DFT results

Within PBE, monoclinic YPd3N2I2 [Cc] is found to have a unit-cell parameter a of 11.10 Å, a length of lattice vector b of 11.54 Å and a c-axis length of 5.922 Å.
monoclinic ordered KAgSi0.5Ge0.5O3 [C2] was studied in PBEsol, where its unit-cell parameter a equals 6.151 Å, its length of lattice vector b equals 11.13 Å and its c-axis length equals 5.187 Å.
Within PBE, Ge_P in tetragonal ordered AlP0.5As0.5 [P-4m2] (doped with 12.5% germanium) is found to have a unit-cell parameter a of 3.974 Å, a c-axis length of 11.38 Å, a doped-site bond distance d_avg, averaged over the 4 nearest neighbours of 2.490 Å and a volume change per atom of 1.100 %.
Within PBEsol, Fe substituting for Co (site 1 of 4) in Ba3SrCo4O12 [Pm] (25% Fe) is found to have a unit-cell parameter a of 4.749 Å, a length of lattice vector b of 5.554 Å, a c-axis length of 9.567 Å, a doped-site bond distance d_avg, averaged over the 6 nearest neighbours of 1.854 Å and a volume change per atom of 0.480 %.